Simulation summary

- W (110), bare, reaction SiH2(NEt2)2 → SiH(NEt2)2* + H* (SiH2(NEt2)2 = bis(diethylamino)silane) at a full inhibitor layer of (dimethylamino)trimethylsilane (bound by SiMe3(NMe2) → SiC5H14N* + ½ H2; 2.0 per nm²), less one molecule per cell,, 1.48 nm² periodic slab, gas held at 10 Pa: transition-state theory on rev-vdW-DF2//r2SCAN+rVV10 (remark: not checked against measurements; assumes that the H is carried off; with estimated vibrations) log10(r$_{net}$ / s⁻¹) per site at 150 °C, competing reactions neglected 4.3, log10(r$_{net}$ / s⁻¹) per site at 250 °C, competing reactions neglected 4.2, log10(r$_{net}$ / s⁻¹) per site at 350 °C, competing reactions neglected 4.2
- amorphous SiO$_{2}$ film surface with an areal OH density of 4.1/nm², reaction OH* + MeSH → SMe* + H2O (MeSH = methanethiol), 1.45 nm² periodic slab, gas held at 10 Pa: transition-state theory on ωB97M-V//r2SCAN+rVV10 (remark: r2SCAN+rVV10 missed its lab check on sticking probabilities; one patch of a glass that a learned potential made; the adsorbed and transition states count from slightly different forms of the surface; the reference surface relaxed to a lower form; the slab has a lower form) log10(r$_{net}$ / s⁻¹) per site at 150 °C, competing reactions neglected -16.5, log10(r$_{net}$ / s⁻¹) per site at 250 °C, competing reactions neglected -13.5, log10(r$_{net}$ / s⁻¹) per site at 350 °C, competing reactions neglected -11.4, log10(r$_{net}$ / s⁻¹) per site at 450 °C, competing reactions neglected -9.8
- TiN(111) + 1 ML O (next-layer N sites) + 1/3 ML H (on O), reaction O-H* + HfCp(OMe)3 → O-Hf(C5H5)(OMe)2* + MeOH (with further changes of bonds; HfCp(OMe)3 = (cyclopentadienyl)trimethoxohafnium), 0.93 nm² periodic slab, gas held at 10 Pa: transition-state theory on rev-vdW-DF2//r2SCAN+rVV10 (remark: this method missed its lab check on sticking probabilities; an upper limit; crowded by its periodic images; no saddle was found; other bonds change too) log10(r$_{net}$ / s⁻¹) per site at 150 °C, competing reactions neglected 4.1, log10(r$_{net}$ / s⁻¹) per site at 250 °C, competing reactions neglected 4.1, log10(r$_{net}$ / s⁻¹) per site at 350 °C, competing reactions neglected 4.1, log10(r$_{net}$ / s⁻¹) per site at 450 °C, competing reactions neglected 3.9
- bare Mo(110), reaction MoCl5 → MoCl4* + Cl* at a full inhibitor layer of 1,2,4-triazole (bound by triazole → C2H3N3*; 2.6 per nm²), less one molecule per cell,, 1.54 nm² cell, gas at 10 Pa: transition-state theory on rev-vdW-DF2//r2SCAN+rVV10 (remark: not checked against measurements; an upper limit; with estimated vibrations) log10(r$_{net}$ / s⁻¹) per site at 250 °C, competing reactions neglected 4.1, log10(r$_{net}$ / s⁻¹) per site at 400 °C, competing reactions neglected 4.1, log10(r$_{net}$ / s⁻¹) per site at 550 °C, competing reactions neglected 4.0
- Ru (0001), bare, reaction Hf(OtBu)4 → C16H35HfO4* + H* (by C-H scission; Hf(OtBu)4 = tetrakis(tert-butoxo)hafnium) at a full inhibitor layer of aniline (bound by aniline → C6H6N* + ½ H2; 1.9 per nm²), 1.57 nm² periodic slab, gas held at 10 Pa: transition-state theory on r2SCAN+rVV10 (remark: not checked against measurements; assumes that the H is carried off; with estimated vibrations) log10(r$_{net}$ / s⁻¹) per site at 150 °C, competing reactions neglected -0.2, log10(r$_{net}$ / s⁻¹) per site at 250 °C, competing reactions neglected -1.2, log10(r$_{net}$ / s⁻¹) per site at 350 °C, competing reactions neglected -1.9
- amorphous Si$_{3}$N$_{4}$ surface with 4.3 NH$_{2}$ nm⁻² and 4.3 NH nm⁻², reaction [C5H7O2]* + Ti(NMe2)4 → NMe2* + [C5H7O2]Ti(NMe2)3 (Ti(NMe2)4 = tetrakis(dimethylamido)titanium) at a full inhibitor layer of acetylacetone (enol) (bound by Hacac + NH2* → C5H7O2* + NH3; 3.4 per nm²), less one molecule per cell,, 1.16 nm² periodic slab, gas held at 10 Pa: transition-state theory on HSE06-D3(BJ)//r2SCAN+rVV10 (remark: not checked against measurements; from a constrained structure, not a true saddle; its edge-sharing tetrahedra may be unusually reactive; one patch of a glass that a learned potential made; the final products' energy is unknown; the slab has a lower form; with estimated vibrations) log10(r$_{net}$ / s⁻¹) per site at 150 °C, competing reactions neglected -45.7, log10(r$_{net}$ / s⁻¹) per site at 250 °C, competing reactions neglected -37.7, log10(r$_{net}$ / s⁻¹) per site at 350 °C, competing reactions neglected -32.3
- AlN(0001) with θ(NH$_{2}$) = 0.75 and θ(NH$_{3}$) = 0.25 per top-layer Al atom, reaction Ru(C6H6)(chd) → Ru(C6H6)* + chd (Ru(C6H6)(chd) = (benzene)(1,3-cyclohexadiene)ruthenium), 1.00 nm² periodic slab, gas held at 10 Pa: transition-state theory on rev-vdW-DF2//r2SCAN+rVV10 (remark: this method missed its lab check on sticking probabilities; a lower path may exist; a spin crossing wasn't calculated; the path was followed in a higher electronic state; the polar slab has an unscreened field) log10(r$_{net}$ / s⁻¹) per site at 150 °C, competing reactions neglected -26.7, log10(r$_{net}$ / s⁻¹) per site at 250 °C, competing reactions neglected -21.4, log10(r$_{net}$ / s⁻¹) per site at 350 °C, competing reactions neglected -17.7, log10(r$_{net}$ / s⁻¹) per site at 450 °C, competing reactions neglected -15.1
- hydroxylated monoclinic ZrO2(-111), with 4.5 bridging OH per nm², reaction O-H* + Ru(tmm)(CO)3 → O-Ru(CO)3(tmm·H)* (Ru(tmm)(CO)3 = tricarbonyl(trimethylenemethane)ruthenium) at a full inhibitor layer of trimethoxy(propyl)silane (bound by Si(nPr)(OMe)3 + H* → SiC5H13O2* + CH4O; 2.3 per nm²), 1.33 nm² cell, gas at 10 Pa: transition-state theory on ωB97M-V//r2SCAN+rVV10 (remark: not checked against measurements; from a constrained structure, not a true saddle; the final products' energy is unknown; with estimated vibrations) log10(r$_{net}$ / s⁻¹) per site at 150 °C, competing reactions neglected -39.1, log10(r$_{net}$ / s⁻¹) per site at 250 °C, competing reactions neglected -31.7, log10(r$_{net}$ / s⁻¹) per site at 350 °C, competing reactions neglected -26.7
- a-WO$_{3}$ with 4.1 OH/nm² (W native oxide model), reaction O-[C5H13O2Si]* + Ru(EtCp)2 → O-Ru(EtCp)* + [C5H13O2Si]EtCp (Ru(EtCp)2 = bis(ethylcyclopentadienyl)ruthenium) at a full inhibitor layer of trimethoxy(propyl)silane (bound by Si(nPr)(OMe)3 + H* → SiC5H13O2* + CH4O; 2.0 per nm²), less one molecule per cell,, 1.46 nm² periodic slab, gas held at 10 Pa: transition-state theory on HSE06-D3(BJ)//r2SCAN+rVV10 (remark: not checked against measurements; from a constrained structure, not a true saddle; one patch of a glass that a learned potential made; the final products' energy is unknown; with estimated vibrations) log10(r$_{net}$ / s⁻¹) per site at 150 °C, competing reactions neglected -51.5, log10(r$_{net}$ / s⁻¹) per site at 250 °C, competing reactions neglected -41.9, log10(r$_{net}$ / s⁻¹) per site at 350 °C, competing reactions neglected -35.4
- bare Cu(111), reaction Hf(OtBu)4 → Hf(OtBu)3* + OtBu* (Hf(OtBu)4 = tetrakis(tert-butoxo)hafnium) at a full inhibitor layer of aniline (bound by aniline → C6H6N* + ½ H2; 5.4 per nm²), less one molecule per cell,, 1.48 nm² cell, gas at 10 Pa: transition-state theory on r2SCAN+rVV10 (remark: not checked against measurements; a surface atom is drawn up, over an unknown barrier; from a constrained structure, not a true saddle; the final products' energy is unknown; the inhibitors move aside, over an unknown barrier; with estimated vibrations) log10(r$_{net}$ / s⁻¹) per site at 150 °C, competing reactions neglected -45.8, log10(r$_{net}$ / s⁻¹) per site at 250 °C, competing reactions neglected -37.9, log10(r$_{net}$ / s⁻¹) per site at 350 °C, competing reactions neglected -32.5
- amorphous HfO$_{2}$ film surface with an areal OH density of 6.7/nm², reaction O-[C6H11]* + HfCp(NMe2)3 → O-Hf(C5H5)(NMe2)2* + [C6H11]NMe2 (HfCp(NMe2)3 = (cyclopentadienyl)tris(dimethylamido)hafnium) at a full inhibitor layer of 3-hexyne (bound by hexyne + H* → C6H11*; 2.5 per nm²), 1.19 nm² periodic slab, gas held at 10 Pa: transition-state theory on rev-vdW-DF2//r2SCAN+rVV10 (remark: not checked against measurements; a higher saddle may lie on the way; an unconfirmed saddle; one patch of a glass that a learned potential made; the separated products may be too high; with estimated vibrations) log10(r$_{net}$ / s⁻¹) per site at 150 °C, competing reactions neglected -29.5, log10(r$_{net}$ / s⁻¹) per site at 250 °C, competing reactions neglected -25.2, log10(r$_{net}$ / s⁻¹) per site at 350 °C, competing reactions neglected -22.3
- amorphous TiO2 with 4.1 OH per nm², reaction Ru(C6H6)(chd) → Ru(C6H6)* + chd (Ru(C6H6)(chd) = (benzene)(1,3-cyclohexadiene)ruthenium), 1.46 nm² cell, gas at 10 Pa: transition-state theory on rev-vdW-DF2//r2SCAN+rVV10 (remark: this method missed its lab check on sticking probabilities; a higher saddle may lie on the way; a lower path may exist; an upper limit; its electronic state is in doubt; one patch of a glass that a learned potential made; other bonds change too; with estimated vibrations) log10(r$_{net}$ / s⁻¹) per site at 150 °C, competing reactions neglected -17.5, log10(r$_{net}$ / s⁻¹) per site at 250 °C, competing reactions neglected -13.7, log10(r$_{net}$ / s⁻¹) per site at 350 °C, competing reactions neglected -11.2, log10(r$_{net}$ / s⁻¹) per site at 450 °C, competing reactions neglected -9.3
- bare TiSi$_{2}$ (C54) (001), reaction RuO4 → Ru* + O* + O* + O* + O* (in which further bonds part too), 1.57 nm² periodic slab, gas held at 10 Pa: transition-state theory on rev-vdW-DF2//r2SCAN+rVV10 (remark: this method missed its lab check on sticking probabilities; a higher saddle may lie on the way; a lower path may exist; includes a rearrangement of the surface; other bonds change too; the adsorbed molecule has a nearly broken bond; the slab has a lower form) log10(r$_{net}$ / s⁻¹) per site at 150 °C, competing reactions neglected 4.3, log10(r$_{net}$ / s⁻¹) per site at 250 °C, competing reactions neglected 4.3, log10(r$_{net}$ / s⁻¹) per site at 350 °C, competing reactions neglected 4.2, log10(r$_{net}$ / s⁻¹) per site at 450 °C, competing reactions neglected 4.2
- amorphous Al$_{2}$O$_{3}$ film surface with an areal OH density of 7.2/nm², reaction O-H* + B2H6 → O-B2H5* + H2, 1.11 nm² periodic slab, gas held at 10 Pa: transition-state theory on ωB97M-V//r2SCAN+rVV10 (remark: r2SCAN+rVV10 missed its lab check on sticking probabilities; a higher saddle may lie on the way; includes a surface proton's move; one patch of a glass that a learned potential made; other bonds change too; the slab has a lower form) log10(r$_{net}$ / s⁻¹) per site at 150 °C, competing reactions neglected -2.9, log10(r$_{net}$ / s⁻¹) per site at 250 °C, competing reactions neglected -2.2, log10(r$_{net}$ / s⁻¹) per site at 350 °C, competing reactions neglected -1.6, log10(r$_{net}$ / s⁻¹) per site at 450 °C, competing reactions neglected -1.2
- Si(100)-(2×1), with one H on each dimer atom, reaction Si-H* + HfCl4 → Si-Cl* + HfHCl3 at a full inhibitor layer of butylphosphonic acid (bound by BuPO3H2 + H* → PC4H10O3* + H2; 5.1 per nm²), less one molecule per cell,, 1.18 nm² cell, gas at 10 Pa: transition-state theory on ωB97M-V//r2SCAN+rVV10 (remark: not checked against measurements; with estimated vibrations) log10(r$_{net}$ / s⁻¹) per site at 150 °C, competing reactions neglected -10.5, log10(r$_{net}$ / s⁻¹) per site at 250 °C, competing reactions neglected -5.7, log10(r$_{net}$ / s⁻¹) per site at 350 °C, competing reactions neglected -4.2
- amorphous Ta$_{2}$O$_{5}$ film surface with an areal OH density of 4.7/nm², reaction Ru(acac)3 → Ru(acac)2* + acac* (Ru(acac)3 = tris(acetylacetonato)ruthenium), 1.27 nm² periodic slab, gas held at 10 Pa: transition-state theory on optB88-vdW//r2SCAN+rVV10 (remark: r2SCAN+rVV10 missed its lab check on sticking probabilities; a lower path may exist; crowded by its periodic images; one patch of a glass that a learned potential made; other bonds change too; the product can fall back, so it assumes a further step that takes 1 s; the saddle may be that of another motion; the slab has a lower form; with estimated vibrations) log10(r$_{net}$ / s⁻¹) per site at 150 °C, competing reactions neglected -21.5, log10(r$_{net}$ / s⁻¹) per site at 250 °C, competing reactions neglected -17.3, log10(r$_{net}$ / s⁻¹) per site at 350 °C, competing reactions neglected -15.7, log10(r$_{net}$ / s⁻¹) per site at 450 °C, competing reactions neglected -15.9